First-principles data

monoclinic HfO2 in P21/c, N on O's site, threefold O site, charge -1; GGA-PBEsol; distance from N to O (the nearest O): 2.58 Å; stretching force constant between N and O (the nearest O): 4.9 eV/Å²; distance from N to O (the 2nd nearest O): 2.61 Å; stretching force constant between N and O (the 2nd nearest O): 5.0 eV/Å²
α-alumina in R-3c, #167, N<sub>O</sub>, net charge +5, off-centre N in the optimised geometry, akin to an interstitial with an adjacent vacancy; GGA-PBEsol; distance from N to O (the 2 nearest O among the neighbors of N and of its starting site): 1.28 Å; stretching force constant between N and O (the 2 nearest O among the neighbors of N and of its starting site): 35.7 eV/Å²; distance from N to Al (the 2 nearest Al among the neighbors of N and of its starting site): 2.86 Å; stretching force constant between N and Al (the 2 nearest Al among the neighbors of N and of its starting site): 0.4 eV/Å²; distance from N to Al (the 3rd to 4th nearest Al among the neighbors of N and of its starting site): 3.05 Å; stretching force constant between N and Al (the 3rd to 4th nearest Al among the neighbors of N and of its starting site): 0.5 eV/Å²